{"formula": "AlInCu2Ni2Ti2", "sg": "P-4m2, #115", "case": "neutral copper-on-titanium antisite defect (CuTi) (14-fold site), 32-atom cell, from the pure elements", "xc": "PET-OMat-S (machine-learned potential)", "formation energy [eV]": 1.34}